DFT results

When LaRuSi2 (P21/m, no. 11) is calculated with DFT-r2SCAN, the Drude plasma frequency is 3.5 eV, the RMS Fermi speed is 0.42 ×10⁶ m/s, the spin-summed density of states at the Fermi energy is 0.48 per eV per atom, the electron–phonon mass-enhancement parameter λ is 0.54, the transport EPC parameter is 0.51 and the phonon energy at which the cumulative transport electron-phonon coupling reaches half its total is 17 meV.